DFT results

When MeNH2 adsorbed on bare Ru(0001) (associative (non-dissociative) adsorption at 0.99 nm⁻²) is calculated with vdW-DF2, the d_min(N_ads-Ru_surf) is 2.31 Å.